With r²SCAN, we obtain for a He interstitial defect in alpha-quartz silica (in the lowest form on its migration path) (remark: not checked against measurements) a relaxation volume in charge state 0 of 9.9 Å3. With LAK on r2SCAN geometries, we obtain for an In atom (bonded to 5 O; 3.41 Å from the defect) at interstitial H (charge -1; as a hydroxyl; nearest metals Ga at 2.5 Å, In at 2.6 Å, Zn at 2.8 Å, Zn at 2.9 Å and In at 3.1 Å) in amorphous form of InGaZnO₄ (remark: such values missed their lab check, which had only other elements; a learned potential made the glass; it may ionize in a larger cell; metals trap two of the electrons, and in HSE06 such forms are almost never as stable as charge +1; the sign means little, as η is near 1) a ¹¹⁵In NQCC (C_Q) of -161 MHz.